Calculated properties

the aqueous cleavage of the Ge-O bond of Ge(OH)3-OSiH3 (a cluster model of SiGe's oxide) by water, no further explicit waters, etchant at 1 mol/L, direct path with no adduct | ωB97M-V/C-PCM//B3LYP-D4 (remark: this method missed its lab check; the change with temperature is unreliable) | log10(k_Eyring/s⁻¹) per bond at 80 °C in pure water -3.3 | log10(k_Eyring/s⁻¹) per bond at 160 °C in pure water -1.3
amorphous In-Ga-Zn-O (In:Ga:Zn = 3:1:1), In atom (bonded to 5 O; 3.67 Å from the defect) at an O vacancy holding one H (charge +1; as H on metal; the missing O was bonded to 1 In and 2 Ga; nearest metals Ga at 1.9 Å, Ga at 2.2 Å, In at 2.8 Å, In at 3.4 Å and In at 3.5 Å) | LAK on r²SCAN geometries (remark: such values missed their lab check, which had only other elements; a learned potential made the glass) | ¹¹⁵In NMR quadrupolar coupling parameter C_Q 65 MHz
amorphous In-Zn oxide (In:Zn = 2:1), O atom (bonded to 3 In and 1 Zn at 2.07 to 2.18 Å), defect-free, quenched sample 3 | r²SCAN (remark: such values missed their lab check; a learned potential made the glass) | ¹⁷O quadrupole coupling constant (C_Q) 2.83 MHz | EFG tensor asymmetry 0.87
ScAl [Pm-3m], Y diffusion by exchange with a vacancy, starting from an Y_Al–V_Al pair, whose minimum-energy arrangement puts Y on the Sc sublattice | optB86b-vdW on r²SCAN geometries (remark: not checked against measurements; the whole cell distorts, so it may depend on the cell's size; an upper bound; activation energies built on it missed their lab check) | activation energy for migration in three dimensions 2.91 eV | E_saddle,max (solute hops) − E_min (solute–vacancy pair) 1.78 eV
Si2N2O [Cmc21], C on N's site next to N on O's site, charge -1, spin 1/2, about C1 symmetry, nucleus: O with 2 Si at 1.62 to 1.63 Å, 2.81 Å from the atom with the most spin | HSE06 | ¹⁷O principal hyperfine coupling constant (smallest in magnitude) -3.53 MHz | ¹⁷O A-tensor eigenvalue of intermediate magnitude -3.59 MHz | largest-magnitude principal value of the ¹⁷O hyperfine tensor -13.6 MHz | core-polarization contribution to the ¹⁷O isotropic hyperfine coupling constant 2.46 MHz
PtAl2 [Fm-3m], Nb diffusion by exchange with a vacancy, occupying the Al lattice site, associated with a missing Al atom | optB86b-vdW on r²SCAN geometries (remark: not checked against measurements; activation energies built on it missed their lab check) | activation energy for migration in three dimensions 1.15 eV | E_saddle,max (solute hops) − E_min (solute–vacancy pair) 1.15 eV
reaction Al(C2H5)(Cp)* → Al(C2H5)* + (Cp)* on Al/Sc-terminated Al3Sc(111) | r²SCAN+rVV10//rev-vdW-DF2 (remark: the same calculation in rev-vdW-DF2 missed its lab check) | ETS − EIS, with the adsorbed reactant as initial state 0.12 eV
gallium at the coincidence-lattice interface of copper (111) with the tantalum-terminated (0001) face of WC-type TaN, 1 solute per 0.66 nm², 4:3 surface unit cell match, twist angle 30°, TaN strain -0.6% and -0.6% | RPBE (remark: not checked against measurements; an idealized interface, with no sites tried inside the TaN) | energy change on moving the solute from a substitutional site in bulk Cu to the most stable segregation site -0.22 eV
InGaZnO4 (R3m) containing 1.4×10²¹ cm⁻³ of As_Zn defects (11.1% of Zn sites), crystal with separate Ga and Zn layers, periodic neutral impurities, cell held at the host r2SCAN lattice, point group 1 at the dopant, SOC neglected | HSE06 on r²SCAN geometries (remark: this method missed its lab check; another form is close in energy, and other methods may prefer it) | BM shift (undoped host, RBA, same electron density n) 1.341 eV | m*_opt (undoped host, rigid bands, same electron concentration) 0.455 m_e | bare plasma energy for the same number of electrons in the rigid bands of the undoped host 2.03 eV
HfH(NH2)Cl on the Hf/N-terminated (100) surface of HfN | rev-vdW-DF2 | minimum adsorbate–surface Hf–N distance 2.09 Å | shortest Hf_ads–Hf_surf distance 3.04 Å | minimum adsorbate–surface Cl–Hf distance 2.70 Å | minimum adsorbate–surface H–Hf distance 2.00 Å | minimum adsorbate–surface N–Hf distance 2.33 Å | d(Hf–Cl) in the adsorbate 2.48 Å
reaction TiCp2* → Ti(Cp)* + (Cp)* on Si-terminated C49-TiSi2(021) (axes a < c < b) | harmonic transition-state theory on r²SCAN+rVV10//rev-vdW-DF2 (remark: the same calculation in rev-vdW-DF2 missed its lab check on barriers; the surface itself rearranges) | log10 of the forward rate constant in s⁻¹ at 200 °C 6.0 | log10 of the forward rate constant in s⁻¹ at 300 °C 7.4 | log10 of the forward rate constant in s⁻¹ at 400 °C 8.4
β-phase Si3N4(10-10) with 4.5 NH2 and 4.5 NH per nm² and 4.5 HF per nm² adsorbed on it, 1.32 nm² supercell | r²SCAN+rVV10 | back-bond scission count per cell 0
Ni2Al3 [P-3m1], interstitial Ar, most stable site, Ar next to 4 Al and 1 Ni, host Al/Ni displaced off the lattice sites | r²SCAN | partial charge on argon from Bader analysis -0.35 e | Ar Bader volume 17.7 Å³
amorphous In-Ga-Zn oxide (In:Ga:Zn = 1:4:1), O atom (neighbours Ga at 1.87 Å (which has 4 O), Ga at 1.92 Å (5 O), Ga at 1.94 Å (4 O), In at 2.62 Å (6 O)), defect-free, quenched sample 2, 1 eV broadening, energy scale calibrated to ZnO's measured peak | r²SCAN with a full core hole (remark: such values missed their lab check; a learned potential made the glass) | oxygen K-edge XAS onset (0.25 Mb cross-section threshold) 533.31 eV | O K-edge absorption centroid position in the 528–548 eV window 538.61 eV | 1st peak energy in O K-XANES (of 2 peaks) 535.0 eV | photon energy of O K-edge absorption peak 2 of 2 537.6 eV
beta-SiC, Si_i, 3C polytype, charge +2, Td symmetry, atom: the defect's Si, with 4 C and 6 Si as neighbours | r²SCAN (remark: the ground state's spin is unsure; another spin is lower in r2SCAN) | highest single-atom vibrational wavenumber with all other atoms frozen 524 cm-1 | middle principal Einstein frequency of the atom with the rest of the lattice held fixed 515 cm-1 | Einstein wavenumber along the softest principal axis (all other atoms fixed) 505 cm-1
perovskite-phase SrTiO3 with Ca occupying 1 of the Sr sites and Hf occupying 1 of the Ti sites in 8 formula units, one special quasirandom structure, stress-free, space group P1, pseudo-cubic axes ordered a ≤ b ≤ c | LDA (remark: not checked against measurements; the perovskite cell's tilts and polarity may come from its cation order; the cell is polar, so this may be a frozen ferroelectric's response; omits the quantum motion that keeps real SrTiO3 non-polar; includes local shifts around the defects) | ionic polarization calculated from formal charges 11.5 μC/cm²
zinc-blende GaAs [F-43m], nearest-neighbor As_Ga–O_As pair, q = 0, S = 1/2, approximately C_3v symmetry | PBEsol on HSE06 geometries (remark: this charge is never the stable one; the cell is far too small for this state) | total arsenic spin population 0.46 electrons | total gallium spin population 0.50 electrons | total oxygen spin population 0.04 electrons
gas-phase reaction BCl3 + (CH3)3CNH2 → BCl2NHC(CH3)3 + HCl | ωB97X-D3(BJ) | ΔrS(298 K, 1 bar) -23.0 J/(mol K) | ZPE correction to ΔH_rxn -7.5 kJ/mol
reaction CH3OH* → CH3* + OH* on Ru(0001) precovered with 1.9 (MeCp) per nm², supercell area of 1.59 nm² | RPBE//rev-vdW-DF2 (remark: the clean surface's cell may differ in width) | difference in gas-referenced transition-state energy between the covered and clean surfaces (covered − clean) -0.04 eV
Ti2AlC [P63/mmc], Be_Al | RPBE on r²SCAN geometries (remark: not checked against measurements) | solution energy of Be relative to bulk Be and bulk Al 1.54 eV
cyclo[CH(SiI3)CHCHCHCH]* → cyclo[CH(SiI2)CHCHCHCH]* + I* step on NiSi(010) (mixed Ni/Si termination, axes b < a < c) | rev-vdW-DF2 (remark: this method missed its lab check) | ETS − EIS, with the adsorbed reactant as initial state 0.36 eV | transition-state energy relative to the gas-phase reactant -2.19 eV
anatase TiO2, Co_Ti, charge -1, spin 2, about Cs symmetry, nucleus: Ti with 6 O at 1.92 to 1.99 Å, 3.7 Å from the atom with the most spin | PBEsol on HSE06 geometries (remark: not checked against measurements) | nuclear quadrupole coupling constant CQ of ⁴⁷Ti -2.61 MHz
ZnSe (F-43m) with 6.25% of the Zn atoms replaced by Na (1.4×10²¹ cm⁻³), periodic charge-neutral doping, pristine r2SCAN lattice constants, SOC not included | HSE06 on r²SCAN geometries (remark: not checked against measurements) | number of free holes per dopant atom 1 | theoretical bandgap of the undoped material 2.377 eV
the aqueous equilibrium [AsO2(C2H3O2)(OH)]⁻ + C2H4O2 ⇌ [AsO(C2H3O2)2(OH)2]⁻, ligand, in any protonation state: acetate | ωB97M-V/SMD//B3LYP-D4 with 12 explicit outer waters (remark: not checked against measurements, and ωB97M-V/SMD's mean absolute error on binding constants is 2.5 log units; a species may have a lower form) | log10(Keq) at T = 25 °C -4.3 | ΔG°_rxn(25 °C) 24.6 kJ/mol